gas-phase reaction BH2(iBu) → BH + isobutane by transition-state theory on ωB97M-V//PBE0-D3(BJ) (remark: not checked against measurements) -> common logarithm of the unimolecular rate coefficient in the high-pressure limit (s⁻¹), 200 °C -30.3, common logarithm of the unimolecular rate coefficient in the high-pressure limit (s⁻¹), 300 °C -22.6, common logarithm of the unimolecular rate coefficient in the high-pressure limit (s⁻¹), 400 °C -17.3
gas-phase reaction TeI2 + NH3 → TeI(NH2) + HI by PBE0-D3(BJ) (remark: not checked against measurements) -> enthalpy change of the reaction at 298 K 87.2 kJ/mol, molar reaction entropy Δ_rS_m at 298 K and 1 bar 0 J/(mol K)
Pd diffusion in bulk fcc Au by DFT (r2SCAN) (remark: this method missed its lab check) -> excess energy of Pd on a substitutional site over the most favorable Pd configuration there 0.00 eV, energy difference between the substitutional Pd–vacancy pair on Au sites and the most stable state of Pd there 0.44 eV
a shorted capacitor of wurtzite AlN (0001) between Ir(110) electrodes, 8 cation planes thick, fcc Ir strained to fit the film, abrupt single-domain model by PBEsol with a finer k-mesh on r2SCAN+rVV10 geometries (remark: the same calculation in r2SCAN+rVV10 missed its lab check; includes any change in the interface's bonding) -> n-type SBH difference between polarization states (away from minus toward the electrode) 0.48 eV
magnesium–gallium neutral-atom pair in isolation, lowest state found, E(AB) − E(A) − E(B) by scalar-relativistic r2SCAN (remark: not checked against measurements) -> energy relative to the separated atoms at R = 0.5 Å 740.8 eV, energy relative to the separated atoms at R = 0.6 Å 434.0 eV, energy relative to the separated atoms at R = 0.7 Å 263.5 eV, energy relative to the separated atoms at R = 0.8 Å 156.8 eV, energy relative to the separated atoms at R = 0.9 Å 95.12 eV, energy relative to the separated atoms at R = 1 Å 59.88 eV
H–Si(100)(2×1) with one Si–H bond per dimer atom, band of the antisymmetric deformation of CH3 bonded to Si (6 modes per cell) at the reacting site after the step Si-H* + SiMe3Cl → Si-SiMe3* + HCl, supercell cross-section 1.2 nm² by rev-vdW-DF2 (remark: not checked against measurements; the product may have lower forms) -> integrated IR absorption intensity per cell, polarised along the surface normal 3.1 km/mol
Ge-substituted 3C-SiC (F-43m, 1.56% of the C sublattice, dopant concentration 7.6×10²⁰ cm⁻³), neutral dopants in a periodic supercell, undoped r2SCAN lattice parameters, without SOC by DFT (r2SCAN) (remark: not checked against measurements) -> calculated E<sub>g</sub> (undoped host) 1.720 eV, calculated energy gap between the highest occupied and lowest unoccupied bands of the doped cell on the k-point mesh 1.134 eV
hydroxylated wurtzite ZnO(10-10), with 3.0 terminal OH, 3.0 bridging OH and 3.0 H2O per nm², surface Zn atom (bonded to 4 O; 1.6 Å below the surface's top heavy atom; one of 8 alike) by HSE06 ΔSCF on r2SCAN+rVV10 geometries -> Zn 2p3/2 binding energy shift relative to the substrate peak 0.34 eV
ring scission of cyclo[C(CH)CCCHCH]* giving the open chain CHC(C)CHCHC* on Si-terminated NiSi<sub>2</sub>(111) by RPBE//rev-vdW-DF2 (remark: the saddle has no imaginary mode on a rigid slab) -> activation energy from the adsorbed reactant 1.81 eV
(100)-oriented freestanding β-Ga<sub>2</sub>O<sub>3</sub> (C2/m) film 2 cation layers thick, 12.2 x 3.0 x 5.8 Å reference cell for hkl, uncovered surfaces by HSE06 on r2SCAN+rVV10 geometries (remark: not checked against measurements; the k-mesh can miss a band edge) -> mean IE of the two faces 8.10 eV, electron affinity referenced to the mean vacuum level of the two surfaces 4.10 eV, calculated band gap E<sub>g</sub> (counting any surface states) 4.00 eV
loss of Br⁻ from CHFBrI on gas-phase electron attachment to leave neutral CHFI by PBE0-D3(BJ)//ωB97X-D3(BJ) (remark: not checked against measurements) -> reaction threshold energy from thermochemistry at 0 K -0.56 eV
zinc–iodine neutral-atom pair in isolation, lowest state found, E(AB) − E(A) − E(B) by scalar-relativistic r2SCAN (remark: not checked against measurements) -> energy relative to the separated atoms at R = 0.7 Å 752.0 eV, energy relative to the separated atoms at R = 0.8 Å 456.6 eV, energy relative to the separated atoms at R = 0.9 Å 277.2 eV, energy relative to the separated atoms at R = 1 Å 170.2 eV, energy relative to the separated atoms at R = 1.1 Å 106.7 eV, energy relative to the separated atoms at R = 1.2 Å 68.24 eV